When HfI₄ on the 2×1 Si(100) surface, each dimer half OH- and half H-terminated, with the OH ends all on one side of the row (intact molecule, surface coverage 0.85 nm^-2) is calculated with r²SCAN+rVV10, the d_min(Hf_ads-O_surf) is 2.17 Å, the shortest O-H···I hydrogen bond length, from surface H to acceptor I is 2.64 Å and the largest-magnitude change in Hf-I bond length on adsorption (signed) is 0.153 Å.

We ran r²SCAN+rVV10 on Hf(OEt)4 adsorbed on dried amorphous SiO2, with strained, exposed Si and 1.4 free OH per nm² (intact molecule, surface coverage 0.34 nm^-2) (remark: one small patch, and a learned potential made the glass; the surface is metastable, as it has a lower form; at best metastable, as a reacted form is lower in r2SCAN+rVV10) and found that its d_min(Hf_ads-O_surf) is 2.08 Å, its d_min(O_ads-Si_surf) is 1.75 Å, its largest-magnitude change in Hf-O bond length on adsorption (signed) is 0.222 Å and its largest-magnitude change in C-O bond length on adsorption (signed) is 0.059 Å.

We ran r²SCAN+rVV10 on Hf(OEt)4 adsorbed on hydroxylated α-Al2O3(0001), with 15.3 bridging OH per nm² (intact molecule, surface coverage 0.73 nm^-2) and found that its d_min(Hf_ads-O_surf) is 2.29 Å, its minimum H-bond length, surface O-H···O (H···acceptor distance) is 1.74 Å, its largest-magnitude change in Hf-O bond length on adsorption (signed) is 0.077 Å and its largest-magnitude change in C-O bond length on adsorption (signed) is 0.020 Å.

We ran r²SCAN+rVV10 on HfI₄ on amorphous Si₂N₂O with NH₂, OH and NH surface densities of 1.7, 3.4 and 3.4 nm⁻² (intact molecule, surface coverage 0.85 nm^-2) (remark: one small patch, and a learned potential made the glass; the surface is metastable, as it has a lower form; a bond of the surface opens) and found that its d_min(Hf_ads-O_surf) is 2.03 Å, its shortest N-H···I hydrogen bond length, from surface H to acceptor I is 2.93 Å and its largest-magnitude change in Hf-I bond length on adsorption (signed) is 0.154 Å.

We ran vdW-DF2 on HfCl₄ on O-precovered Ir(111) (quarter monolayer, fcc hollows, 2×2 periodicity) (intact molecule, surface coverage 0.98 nm^-2) and found that its d_min(Hf_ads-O_surf) is 2.14 Å.